{"formula": "bare α-Al2O3(0001)", "case": "surface Al atom (bonded to 3 O, and to O of the adsorbate; 0.3 Å above the adsorbate-free surface's top heavy atom) beside intact adsorbed acetylacetone (enol), coverage 0.73 per nm²", "xc": "r2SCAN+rVV10", "remark": "at best metastable, as a reacted form is lower", "smallest bond length d(Al–O) [Å]": 1.71, "largest bond length d(Al–O) [Å]": 1.73, "Al(surface)-O(adsorbate) bond distance [Å]": 1.92}